With r²SCAN+D4, we obtain for Li3Ag14HBr18 [P31m] (no spin) a volume of 27.4 Å³/atom.
With r²SCAN+rVV10, we obtain for Li2ZnSiS4 [Pmn21] a volume of 19.0 Å³/atom.
With r²SCAN, we obtain for Bi14RuO24 [I-4] a volume of 17.2 Å³/atom.
With r²SCAN+rVV10, we obtain for TlZr2AsSe2 [P-3m1] a volume of 23.6 Å³/atom.
With r²SCAN, we obtain for Hf3Si2S [Pmmn] a volume of 17.0 Å³/atom.
Calculations on Sr3AlSb2P [Cmce] with r²SCAN+rVV10 yield a volume of 31.6 Å³/atom.
With r²SCAN, we obtain for Ag7Au11In2 [P4mm] a volume of 17.8 Å³/atom.
With r²SCAN, we obtain for ordered Hf0.5Ti0.5Fe [P4/mmm] a volume of 14.0 Å³/atom.